We ran rVV10 on BiSb3STe5 (Pm) (remark: without LO-TO splitting) and found that its highest zone-center phonon is 165 cm-1. When Al7As4Sb3 (No. 160) is calculated with PBEsol (remark: without LO-TO splitting), the highest zone-center phonon is 371 cm-1.